RPBE on r²SCAN+rVV10 geometries gives ferroelectric orthorhombic (Pca2_1) ZrO$_{2}$(111) sandwiched between short-circuited Al(111) electrodes (6-cation-layer monodomain film, abrupt interfaces, face-centered cubic aluminum strained to match, cubic fluorite as the polarization reference) (remark: the same calculation in r2SCAN+rVV10 missed its lab check; includes any change in the interface's bonding) a ferroelectric modulation of the electron barrier height (polarisation away from minus towards the electrode) of -0.11 eV.
RPBE//rev-vdW-DF2 predicts that the reaction MoCpN* → MoN* + (Cp)* on Mo/N-terminated β-Mo2N(001) (remark: this method puts whole depositions too far uphill) has a ΔE$_{r}$ (each adsorbed species calculated separately) of 1.23 eV.
HSE06 predicts that substitutional Sr on the Ga site in rhombohedral ZnInGaO$_{4}$ [R3m] (remark: a further charge may be stable; not checked against measurements) has a highest thermodynamically stable charge state of 0.00 e and a lower limit of the stable charge states of -1 e.
ωB97M-V//ωB97X-D3(BJ) gives the gas-phase dissociative electron attachment e⁻ + RhCp(C2Me2) → RhCp⁻ + MeC≡CMe (C2Me2: 2-butyne) (remark: not checked against measurements) an E$_{th}$ (thermochemical, 0 K) of 1.79 eV.